First-principles data

| formula | symmetry | case | functional | remark | result |
|---|---|---|---|---|---|
| α-quartz SiO2 | P3221 | Al on Si's site, charge +1, spin 1, about C2 symmetry, nucleus: O with 2 Si at 1.59 to 1.64 Å, 2.55 Å from the atom with the most spin, mean of 2 alike | hybrid DFT (HSE06) | HSE06, which gave the structure, may spread the hole too far | ¹⁷O Fermi contact term -1.49 MHz; uniaxial hyperfine constant b of the oxygen-17 nucleus (A∥ = a + 2b) -5.90 MHz; C_Q(¹⁷O) -4.98 MHz; asymmetry parameter η 0.42; atomic spin population (Voronoi partitioning) 0.064 electrons; l = 0 projected spin population in the atom's PAW sphere 0.001 electrons |
| monoclinic HfO₂ | - | Cu_Hf, charge -1, spin 1, about C1 symmetry, nucleus: O with 3 Hf at 2.11 to 2.21 Å and 1 Cu at 2.31 Å, 2.31 Å from the atom with the most spin | DD-PBE0 on HSE06 geometries | the ground state is unsure | ¹⁷O Fermi contact term -11.6 MHz; uniaxial hyperfine constant b of the oxygen-17 nucleus (A∥ = a + 2b) -5.49 MHz; C_Q(¹⁷O) -1.34 MHz; atomic spin population (Voronoi partitioning) 0.059 electrons |
| monoclinic O₂Zr | - | V_O, charge +1, spin 1/2, on the O site with 3 Zr at a mean 2.09 Å, about C1 symmetry, nucleus: O with 4 Zr at 2.10 to 2.28 Å, 4.98 Å from the atom with the most spin | r2SCAN on HSE06 geometries | in a test radical the isotropic part was over 25% off the all-electron value | ¹⁷O Fermi contact term -6.34 MHz; uniaxial hyperfine constant b of the oxygen-17 nucleus (A∥ = a + 2b) -1.37 MHz |
| tetragonal SrTiO3 | I4/mcm | Mg on Ti's site, charge -1, spin 1/2, about C1 symmetry, nucleus: O with 1 Ti at 1.95 Å, 1 Mg at 2.10 Å and 2 Sr at 2.57 to 2.61 Å, with the most spin | r2SCAN on HSE06 geometries | this charge is never the stable one; some of the distortion may be the host's own; in a test radical the isotropic part was over 25% off the all-electron value | ¹⁷O Fermi contact term -59.9 MHz; uniaxial hyperfine constant b of the oxygen-17 nucleus (A∥ = a + 2b) -70.1 MHz |
| zircon-type HfO₄Si | - | V_Hf, charge +2, spin 1, about C2 symmetry, nucleus: O with 1 Si at 1.60 Å and 2 Hf at 2.14 to 2.29 Å, 2.78 Å from the atom with the most spin, mean of 2 alike | hybrid DFT (HSE06) | the state is in doubt | ¹⁷O Fermi contact term -0.73 MHz; uniaxial hyperfine constant b of the oxygen-17 nucleus (A∥ = a + 2b) -2.23 MHz; C_Q(¹⁷O) -2.89 MHz; asymmetry parameter η 0.80; atomic spin population (Voronoi partitioning) 0.022 electrons; net p-electron spin within the atom's projector augmented-wave sphere 0.021 electrons |
| monoclinic GaInO₄Zn | #10 | (Hᵢ + V_Zn) complex, Ga and Zn ordered in rows, charge 0, spin 1/2, about C1 symmetry, nucleus: O with 1 Ga at 1.94 Å and 3 In at 2.21 to 2.23 Å, 2.67 Å from the atom with the most spin | DD-PBE0 on HSE06 geometries | this charge is never the stable one | ¹⁷O Fermi contact term -5.68 MHz; uniaxial hyperfine constant b of the oxygen-17 nucleus (A∥ = a + 2b) -7.18 MHz; C_Q(¹⁷O) -1.55 MHz; atomic spin population (Voronoi partitioning) 0.038 electrons |
| alpha-Al₂O₃ | - | (Hᵢ + N_O) complex, charge -1, spin 1/2, about C1 symmetry, nucleus: O with 4 Al at 1.83 to 2.00 Å and 1 H at 2.02 Å, 2.02 Å from the atom with the most spin | hybrid DFT (HSE06) | this charge is never the stable one | ¹⁷O Fermi contact term -40.9 MHz; uniaxial hyperfine constant b of the oxygen-17 nucleus (A∥ = a + 2b) -10.0 MHz; C_Q(¹⁷O) 1.93 MHz; asymmetry parameter η 0.27; atomic spin population (Voronoi partitioning) 0.055 electrons; l = 0 projected spin population in the atom's PAW sphere 0.005 electrons |
| monoclinic ordered Hf₀.₅Zr₀.₅O₂ | #7 | (V_O + C_O) complex, polar orthorhombic phase, Hf and Zr in alternate (001) planes, charge +1, spin 1/2, on the O site with 2 Hf and 2 Zr at a mean 2.19 Å and the O site with 2 Hf and 2 Zr at a mean 2.19 Å, about C1 symmetry, nucleus: O with 2 Hf at 2.04 to 2.13 Å and 1 Zr at 2.14 Å, 2.84 Å from the atom with the most spin | DD-PBE0 on HSE06 geometries | this charge is never the stable one | ¹⁷O Fermi contact term -8.48 MHz; uniaxial hyperfine constant b of the oxygen-17 nucleus (A∥ = a + 2b) -5.72 MHz; C_Q(¹⁷O) 1.47 MHz; atomic spin population (Voronoi partitioning) 0.038 electrons |
| sinoite (N₂OSi₂) | - | O_N, charge 0, spin 1/2, about C1 symmetry, nucleus: O with 2 Si at 1.62 Å, 3.78 Å from the atom with the most spin | r2SCAN on HSE06 geometries | this charge is never the stable one; in a test radical the isotropic part was over 25% off the all-electron value | ¹⁷O Fermi contact term -3.16 MHz; uniaxial hyperfine constant b of the oxygen-17 nucleus (A∥ = a + 2b) -0.19 MHz |
| rutile O₂Ti | #136 | Al_Ti, charge 0, spin 1/2, about C1 symmetry, nucleus: O with 3 Ti at 1.95 to 1.96 Å, 2.73 Å from the atom with the most spin, mean of 2 alike | r2SCAN on HSE06 geometries | in a test radical the isotropic part was over 25% off the all-electron value | ¹⁷O Fermi contact term -4.46 MHz; uniaxial hyperfine constant b of the oxygen-17 nucleus (A∥ = a + 2b) -4.70 MHz |
| α-quartz GeO₂ | - | B_Ge, charge 0, spin 1/2, about C1 symmetry, nucleus: O with 2 Ge at 1.74 to 1.75 Å, 2.89 Å from the atom with the most spin | PBEsol on HSE06 geometries | - | ¹⁷O Fermi contact term -9.03 MHz; uniaxial hyperfine constant b of the oxygen-17 nucleus (A∥ = a + 2b) -5.02 MHz; C_Q(¹⁷O) -7.16 MHz; atomic spin population (Voronoi partitioning) 0.030 electrons |
| OZn | - | (V_Zn + Cu_Zn) complex, charge +1, spin 2, about C1 symmetry, nucleus: O with 3 Zn at 2.01 Å, 5.11 Å from the atom with the most spin | hybrid DFT (HSE06) | the ground state is unsure; sensitive to the k-mesh | ¹⁷O Fermi contact term -13.7 MHz; uniaxial hyperfine constant b of the oxygen-17 nucleus (A∥ = a + 2b) -31.6 MHz; C_Q(¹⁷O) -13.3 MHz; asymmetry parameter η 0.01; atomic spin population (Voronoi partitioning) 0.854 electrons; l = 0 projected spin population in the atom's PAW sphere 0.013 electrons |
| AlN | - | (V_Al + O_N) complex, charge -1, spin 1/2, about C1 symmetry, nucleus: O with 3 Al at 1.81 to 1.82 Å, part of the defect, 3.56 Å from the atom with the most spin | r2SCAN on HSE06 geometries | in a test radical the isotropic part was over 25% off the all-electron value | ¹⁷O Fermi contact term 0.97 MHz; uniaxial hyperfine constant b of the oxygen-17 nucleus (A∥ = a + 2b) -0.24 MHz |
| bixbyite In₂O₃ | #206 | (Hᵢ + Fᵢ) complex, charge +1, spin 1/2, about C1 symmetry, nucleus: O with 4 In at 2.22 to 2.27 Å and 1 O at 2.45 Å, with the most spin | r2SCAN on HSE06 geometries | the defect's images may have set the spin's place; in a test radical the isotropic part was over 25% off the all-electron value | ¹⁷O Fermi contact term -48.1 MHz; uniaxial hyperfine constant b of the oxygen-17 nucleus (A∥ = a + 2b) -60.1 MHz |